{"compound": "Cu", "space_group": "Fm-3m", "system": "cleavage along a (111) plane doped with Mn at Cu sites, Mn coverage 6.03 atoms nm⁻² or 1 per 3 primitive 1×1 cells, no net cell charge, cleavage through a 2.06 Å interlayer gap", "method": "PBEsol on rescaled r2SCAN geometries", "remark": "the same calculation in r2SCAN missed its lab check", "change in relaxed cleavage energy per manganese atom (energy of segregation from the crystal to the cleaved surface, negative means embrittlement) [eV]": 0.11, "relative change in relaxed W_sep vs. the pure crystal [%]": 3.3}